At the B3LYP-D4/C-PCM level, the second transition state in the aqueous oxidation of the Al-Sb bond of Al(OH)2(H2O)-SbH2 (a cluster model of AlSb) by H2O2 (3 further explicit waters, etchant at 1 mol/L, multistep oxidation; at this point: 3 H transfers) shows an Al-Sb bond distance (bond to the leaving group) of 2.719 Å and an absolute value of the imaginary frequency of 681 cm⁻¹.

According to rev-vdW-DF2//r2SCAN+rVV10, SO₂ adsorbed on the clean m-ZrO₂(1̄11) surface (coverage 0.75 per nm², intact) (remark: not checked against measurements) has an adsorption energy (negative if bound) of -1.95 eV.

According to LAK on r2SCAN geometries, an O atom (neighbours Ga at 1.98 Å (which has 4 O), In at 2.12 Å (5 O), Zn at 2.15 Å (5 O), In at 2.19 Å (6 O); 3.67 Å from the defect) at interstitial H (charge -1; as H on metal; nearest metals Ga at 1.8 Å, In at 2.0 Å, Zn at 2.5 Å, In at 3.1 Å and Ga at 3.2 Å) in amorphous In-Ga-Zn oxide (In:Ga:Zn = 2:1:1) (remark: such values missed their lab check; a learned potential made the glass; usually not the lowest form at this charge; the sign means little, as η is near 1) has a ¹⁷O NMR quadrupolar coupling parameter C_Q of 1.65 MHz and an EFG asymmetry parameter η of 0.92.

At the ωB97M-V//ωB97X-D3(BJ) level, the gas-phase reaction AlCl(NiPr₂)⁻ → AlCl⁻ + NiPr₂ (remark: not checked against measurements) shows a D(0 K) of 3.47 eV.

At the PBE0-D3(BJ)/SMD//B3LYP-D4 level, Si-N bond scission by aqueous H₂SO₄ in Si(OH)₃-N(SiH₃)₂ (a model cluster for Si3N4) (3 further explicit waters, etchant at 1 mol/L, its parts already together, associative path) (remark: this method missed its lab check; ωB97M-V's Si-N barriers are far below those from measured etch rates) shows a Gibbs energy of activation at 25 °C taken as the largest increase from the reactants or any preceding minimum of 46.4 kJ/mol and a lg(k/s⁻¹) per bond from Eyring theory at 25 °C and c(preassociated etchant) = 1 mol/L of 4.7.

According to r2SCAN on r2SCAN+rVV10 geometries, one CO2 molecule in densified glassy SiO₂ (at one cell's bottleneck, in a ring of 9 Si and 9 O atoms, centred 1.95 Å from the nearest atom of the undisturbed glass, closest contact C to O 2.35 Å) (remark: not checked against measurements; the glass is a bond-switching model) has a permeation barrier (highest point on the lowest-barrier path through the glass, relative to the free gas) of 1.67 eV and a percolation barrier for diffusion through the glass, measured from the deepest site of 1.60 eV.

At the LAK level, InTaS₂ (space group P6₃/mmc) (r2SCAN structure) (remark: without dispersion, so weakly bound layers or chains may lie too far apart) shows a ρ₀λ product along a (constant mean free path approximation) of 16.9 ×10⁻¹⁶ Ω m², a resistivity–mean free path product for transport along c, constant-λ approximation of 38.6 ×10⁻¹⁶ Ω m² and a resistivity × mean free path (constant MFP, based on direction-averaged conductivity) of 20.8 ×10⁻¹⁶ Ω m².

At the r2SCAN+rVV10 level, ZnMe2 adsorbed on TiN(111), with a full layer of NH in the places of the next N (coverage 1.08 per nm², intact) (remark: not checked against measurements; an idealized termination) shows an adsorption energy (negative if bound) of -0.43 eV.

At the rev-vdW-DF2 level, a parallel bilayer of H-MoTe2 sliding from AbA BcB to AbA CaC stacking (under a vertical pressure of 8 GPa, sites lettered from the bottom, anions in capitals) (remark: not checked against measurements; sensitive to the choice of valence shells) shows a sliding energy barrier of 94.49 meV per unit cell, a lateral sliding barrier divided by the in-plane cell area of 8.792 meV Å⁻² and a max. interlayer shear stress of 2156 MPa.

At the rev-vdW-DF2 level, the band of the twist of CH2 bonded to C and N (mixed with the rock of CH3 bonded to C; the lower in wavenumber of 2 such; 2 modes per cell) at the reacting site after the step O-H* + Hf(NEtMe)4 → O-Hf(NEtMe)3* + HNEtMe on Ge(100)-(2×1) with 0.5 ML OH and 0.5 ML H (one of each on every dimer, OH all on one side of the row) (1.3 nm² cell) (remark: not checked against measurements; the product may have lower forms) shows an IIR per cell (E ⊥ surface) of 0.7 km/mol.

At the PBE0-D3(BJ)//ωB97X-D3(BJ) level, the gas-phase dissociative ionization e⁻ + GeCl2(OMe) → GeCl2⁺ + OCH3 + 2 e⁻ (remark: not checked against measurements) shows a thermochemical threshold at 0 K of 11.64 eV.

At the scalar-relativistic CCSD(T) level, a neutral S atom interacting with a neutral V atom in vacuum (lowest electronic state found, head-on collision, by centre-of-mass energy) (remark: not checked against measurements) shows a r_min(E = 3000 eV) of 0.3019 Å.

According to rev-vdW-DF2, Al₃Ti(110)-Al surface carrying an atomic O adlayer (1.4 nm² cell) (remark: not checked against measurements; the surface itself rearranges) has an E_form per adsorbate (mean, 19.3 nm⁻², O₂(g) reference) of -4.44 eV.

At the r²SCAN level, an In atom (bonded to 5 O; 3.76 Å from the defect) at interstitial H (charge -1; as H on metal; nearest metals Ga at 1.5 Å, Ga at 2.5 Å, Zn at 2.8 Å, Ga at 3.3 Å and Ga at 3.4 Å) in amorphous InGaZnO4 of low density (5.53 g/cm³) (remark: not checked against measurements; a learned potential made the glass; usually not the lowest form at this charge; includes a lasting rearrangement of the glass; without the cell's charged background, about 0.2 eV higher per unit of positive charge; with the core hole its sign may differ) shows an initial-state In 1s core-level shift (CLS) from the mean In binding energy in the defect-free film of -0.08 eV and an In 1s binding energy shift in the initial-state approximation, relative to the same atom without the defect of -0.14 eV.

According to rev-vdW-DF2, Cp adsorbed on Al/Co-terminated CoAl(110) (remark: this method missed its lab check) has a ΔE_form (ref. CH₄(g) and H₂(g)) of 4.64 eV.

At the r2SCAN+rVV10 level, polar orthorhombic (Pca21) Hf0.5Zr0.5O2 with Ca on 9.38% of the cation sites and compensating vacancies on 4.69% of the O sites (stress-free, one quasi-random Zr15Hf14Ca3O61 cell) (remark: a more distorted form of the stress-free polar phase is lower) shows a CN_eff(O) of 3.3 and a d_mean(O), bond length of 2.134 Å.

At the PBE0-D3(BJ) level, the gas-phase reaction AlH(NMe2)2 → Al(NMe2)2 + H (remark: not checked against measurements) shows a bond dissociation enthalpy, ΔH_298 of 345.0 kJ/mol and a ΔS_rxn at 298 K and 1 bar of 117 J/(mol K).

At the scalar-relativistic r2SCAN level, a neutral Ne atom interacting with a neutral Sn atom in vacuum (lowest electronic state found, positive if the Sn end is positive) shows a dipole moment at R = 0.2 Å of -1.28 D, a dipole moment at R = 0.25 Å of -1.99 D, a dipole moment at R = 0.3 Å of -2.67 D, a dipole moment at R = 0.35 Å of -3.42 D, a dipole moment at R = 0.4 Å of -2.27 D and a dipole moment at R = 0.45 Å of -1.79 D.

At the r2SCAN+rVV10 level, the removal of one surface atom as SiF3(g) on initially bare Si0.5Ge0.5(100), with buckled dimers (p(2×2)), after adsorbing 6.5 F per nm² (1.23 nm² cell) (remark: not checked against measurements; a rebuilt layer, which a real surface needn't reach; an upper bound; one random arrangement of the alloy) shows an energy of removal at the most favourable site found, using surface ligands where any are needed of 3.00 eV.

According to binary-encounter-Bethe (BEB) theory on Hartree-Fock orbitals with an ωB97M-V threshold, gaseous TiCl3(OPh) (name: trichloro(phenoxo)titanium) (remark: not checked against measurements; Hartree-Fock's electronic state may differ from DFT's) has a peak electron-impact TICS of 24.4 Å² and an incident electron energy at maximum ionization cross section of 77 eV.

According to RPBE//rev-vdW-DF2, CH3CH2I adsorbed on Cu(111) (remark: the same calculation in rev-vdW-DF2 missed its lab check) has an adsorption energy E_ads (negative = bound) of 0.15 eV and a formation energy relative to CH₄(g), HI(g) and H₂(g) of 1.61 eV.

According to rev-vdW-DF2, the loss of one H atom from adsorbed CH₃CNCH₃ to the Ni/Si-terminated NiSi(111) surface, leaving CH₃CNCH₂* and H* (remark: this method missed its lab check; the surface itself rearranges) has a transition-state energy relative to the adsorbed reactant of 1.30 eV.

According to LC-ωPBE-D3(BJ)/SMD//B3LYP-D4 with no outer waters, [MoO₃F(OH)]²⁻(aq) + HF(aq) ⇌ [MoO₃F₂(H₂O)]²⁻(aq) (remark: not checked against measurements, and ωB97M-V/SMD's mean absolute error on binding constants is 8.1 log units) has a log Keq at 25 °C of 4.7.

According to r2SCAN+rVV10//rev-vdW-DF2, the CH₃CH₂CH₂C adsorbate on Rh(211) (remark: the same calculation in rev-vdW-DF2 missed its lab check; the slab's lower magnetic state isn't used) has a ΔE_form (ref. CH₄(g) and H₂(g)) of 2.10 eV.

At the transition-state theory on optB88-vdW//r2SCAN+rVV10 level, the reaction Ru(tmm)(CO)3 → Ru(tmm)(CO)2* + CO (Ru(tmm)(CO)3 = tricarbonyl(trimethylenemethane)ruthenium) on a-TiO₂ slab with 4.1 surface OH per nm² (1.46 nm² cell, gas at 10 Pa) (remark: r2SCAN+rVV10 missed its lab check on sticking probabilities; a lower path may exist; one patch of a glass that a learned potential made; with estimated vibrations) shows a log10 of the surface reaction rate constant relative to the adsorbed state, k in s⁻¹, T = 250 °C of -3.7.

According to r2SCAN with a full core hole, an O atom (neighbours Zn at 1.88 Å (which has 4 O), Ga at 1.90 Å (4 O), Zn at 1.96 Å (4 O), Zn at 2.04 Å (4 O)) in amorphous 5:1:3 indium-gallium-zinc oxide (defect-free, quenched sample 2, 1 eV broadening, energy scale calibrated to ZnO's measured peak) (remark: not checked against measurements; a learned potential made the glass) has an O K-edge XAS peak cross-section (1st of 3 peaks) of 1.35 Mb, a cross section at the 2nd of 3 maxima in the O K-edge NEXAFS of 0.48 Mb and an O K-edge absorption cross section at the 3rd of 3 peaks of 0.40 Mb.

At the GGA-PBEsol level, the band of the C-C stretch of CH3 bonded to C (mixed with the wag of CH2 bonded to C and Si; one mode per cell) at the reacting site after the step N-H* + Si(nPr)Cl3 → N-Si(nPr)Cl2* + HCl on β-phase Si₃N₄ (0001) surface with areal densities of 6.0 NH₂/nm² and 6.0 NH/nm² (1.5 nm² cell) (remark: not checked against measurements; the product may have lower forms) shows an IIR per cell (E ⊥ surface) of 0.3 km/mol.

At the a mean-field microkinetic model on rev-vdW-DF2 (worse than guessing on published processes) level, Ir thermal ALD on Ir(111) from the precursor [Ir(acac)(CO)₂] with consecutive NH₃ and H₂ pulses (doses: 10 Pa for 2 s then 100 Pa for 10 s then 100 Pa for 10 s, with 5 s purges, acac: acetylacetonate) (remark: this model missed its lab check; the model has no sink for the precursor's carbon, so any that stays limits growth; no growth of Ir, with solid C favoured; that may be false, as this functional puts deposition too far uphill) shows a net per-cycle Ir growth at 100 °C of 0.0085 atoms/nm².

According to HSE06 ΔSCF, a Zn atom (bonded to 4 O at 1.92 to 2.02 Å; 2.5 Å from the defect's centre; 0.4 Å into the amorphous In3GaZn2O8 from the interface) at an O vacancy with added NH (charge +3; spin moment 1 μB; 1.0 Å into the amorphous In3GaZn2O8 from the interface) in a stack of amorphous Al₂O₃ on an amorphous In₃GaZn₂O₈ substrate (remark: atoms' shifts narrowly missed their lab check; one small model of the interface; the mean of any spin-split line; includes a wider rearrangement of the stack; atoms move off their sites) has a Zn 2p core-level shift relative to the same atom in the defect-free structure of 1.03 eV.

According to r²SCAN, an O atom (bonded to 4 In; 2.71 Å from the defect) at an O vacancy (charge +2; the missing O was bonded to 4 In; nearest metals In at 1.9 Å, In at 2.3 Å, In at 2.6 Å, In at 2.8 Å and In at 3.0 Å) in am-In₂O₃ (remark: such values missed their lab check; a learned potential made the glass) has a ¹⁷O NMR quadrupolar coupling parameter C_Q of 3.24 MHz and an EFG asymmetry parameter η of 0.52.

At the r2SCAN-D4/SMD//B3LYP-D4 level, the aqueous cleavage of the Si-P bond of SiH2(OH)-PH2 (a cluster model of phosphorus-doped silicon) by HF (3 further explicit waters, etchant at 1 mol/L, associative path) (remark: this method missed its lab check) shows a reactant-complex free energy at 25 °C, referenced to the free reactants of 20.5 kJ/mol, a Gibbs free energy of the first transition state (Si-F bond formation and 2 H transfers) relative to the separated reactants at 25 °C of 47.0 kJ/mol, a free energy ΔG of the reaction intermediate referenced to infinitely separated reactants (adduct, 25 °C) of 44.8 kJ/mol and a Gibbs energy ΔG of the post-reactive complex relative to the reactants at infinite separation (25 °C) of -64.8 kJ/mol.

At the r2SCAN+rVV10 level, EtOH adsorbed on chlorinated monoclinic HfO2(-111), with 2.3 terminal Cl and 6.9 bridging Cl per nm² (coverage 0.76 per nm², intact) shows a shortest O-Hf bond length between adsorbate and surface of 2.41 Å, a shortest O-H···Cl hydrogen bond length, from adsorbate H to acceptor Cl of 2.21 Å, a largest change in d(C–O) from the free to the adsorbed molecule of 0.023 Å and a largest change in d(O–H) from the free to the adsorbed molecule of 0.020 Å.